First-principles data

When TaNb3B4 [Pm-3m, #221] (uniaxial [110] strain of -1.6%) is calculated with HSE06, the calculated bandgap is 0.00 eV.